DFT results

| compound | system | functional | remark | net Bader charge of the bromine atom in the ground state [e] | atoms-in-molecules (AIM) charge on Br with the core vacancy present and its charge counted [e] | Bader electrons gained by the adsorbate upon core-hole creation (overestimates the charge transfer) |
|---|---|---|---|---|---|---|
| F-terminated monoclinic HfO2(001) (7.6 bridging F/nm²) | Br atom (bonded to H, and to Hf of the surface) of intact adsorbed HBr, coverage = 0.95/nm2 | r²SCAN on r²SCAN+rVV10 geometries | one of several forms of this termination; the surface is metastable, as it has a lower form; at best metastable, as a reacted form is lower | -0.15 | 0.39 | 0.16 |